Calculated properties

GGA-PBEsol gives tetragonal Al7N8Y in P4/mmm (under 3 GPa pressure) a calculated smallest direct gap of 0.268 eV.